First-principles data

transition-state theory on r2SCAN+rVV10 predicts that the reaction OctPO3H2* → OctPO3H2 at a full inhibitor layer of octylphosphonic acid (bound by OctPO3H2 + OH* → PC8H17O3* + H* + H2O; 5.0 per nm²) on amorphous HfO2 film surface with an areal OH density of 6.7/nm² (1.19 nm² surface unit cell) (remark: this method missed its lab check on layers' densities and losses; from a constrained structure, not a true saddle; one patch of a glass that a learned potential made; the loss may only thin the layer; with estimated vibrations) has a log10 of the site-normalised net rate (s⁻¹) at 150 °C, parallel reactions not considered of -5.1, a log10 of the site-normalised net rate (s⁻¹) at 250 °C, parallel reactions not considered of 0.4, a log10 of the site-normalised net rate (s⁻¹) at 350 °C, parallel reactions not considered of 4.0 and a log10 of the site-normalised net rate (s⁻¹) at 450 °C, parallel reactions not considered of 6.7. transition-state theory on optB88-vdW//r2SCAN+rVV10 gives the reaction O-H* + Ru(EtCp)2 → O-Ru(EtCp)* + EtCpH (Ru(EtCp)2 = bis(ethylcyclopentadienyl)ruthenium) at a full inhibitor layer of (dimethylamino)dimethyl(3,3,3-trifluoropropyl)silane (bound by SiMe2(C2H4CF3)(NMe2) + H* → SiC5H10F3* + C2H7N; 2.1 per nm²), less one molecule per cell, on amorphous SiO2 with 4.1 OH per nm² (1.45 nm² cell, gas at 10 Pa) (remark: not checked against measurements; from a constrained structure, not a true saddle; one patch of a glass that a learned potential made; the slab has a lower form; with estimated vibrations) an Arrhenius Ea of the reaction from the adsorbed state at 250 °C of 2.42 eV, a log10 of the rate constant from the adsorbed state in s⁻¹ at 250 °C of -12.2, a decadic logarithm of the reverse reaction rate constant, k in s⁻¹, at 250 °C of 2.5 and a log10 of the probability of reaction per gas-surface collision at 250 °C of -17.4. transition-state theory on optB88-vdW//r2SCAN+rVV10 predicts that pentakis(dimethylamido)tantalum adsorbed on a full inhibitor layer of aniline (bound by aniline → C6H6N* + ½ H2; 2.7 per nm²) on bare W(110) slab (1.48 nm² surface unit cell) (remark: not checked against measurements; with estimated vibrations) has an Arrhenius desorption activation energy of the intact molecule at 250 °C of 1.11 eV, a log10 of the rate coefficient for molecular desorption in s⁻¹ at 150 °C of 6.4, a log10 of the rate coefficient for molecular desorption in s⁻¹ at 250 °C of 9.0 and a log10 of the rate coefficient for molecular desorption in s⁻¹ at 350 °C of 10.7. transition-state theory on r2SCAN+rVV10 predicts that HfCl4 adsorbed on a full inhibitor layer of butanethiol (bound by BuSH → C4H9S* + ½ H2; 5.6 per nm²) on bare Cu(110) slab (1.08 nm² slab cell, gas phase at 10 Pa) (remark: not checked against measurements; with estimated vibrations) has a lg θeq for molecular adsorption at 250 °C, with no reactions considered of -10.3.